WCrN2 (space group P3m1); PET-OMat-S (machine-learned potential); mean atomic volume 9 A^3/atom